Q: What does r²SCAN give for M-yttrium tantalate?
A: The energy separation between the two highest valence bands is 0.19 eV.

Task: estimate the r²SCAN result for ZrNi4Ir (F-43m).
Answer: bulk modulus B0 227 GPa

Task: estimate the r2SCAN+rVV10 result for Zr3Sn2S8 (C2/m).
Answer: me* 0.53 mₑ

Task: estimate the r²SCAN result for Y3Mg3Pd2Ga (P-62m).
Answer: imaginary part of the interband dielectric function at 3 eV 10 and imaginary part of the interband dielectric function at 5 eV 6.3